Calculated properties

EAM (force field) predicts that the (10-11) face of AgPt2 (P-3m1) (13.6 Å thick film) has a surface energy of 1.88 J/m2.
DFT-PBEsol gives the (100) surface of YSc2N3 (Pmmn) (6.5 Å film) a surface energy of 2.40 J/m2.